Computed values

When tetragonal inverse Heusler Mn₂PtGa is calculated with r²SCAN, the formation energy from the elements is -0.52 eV per atom.

When Co(NH₂)₂ in Ibam is calculated with r²SCAN+rVV10, the formation energy from the elements is -0.18 eV per atom.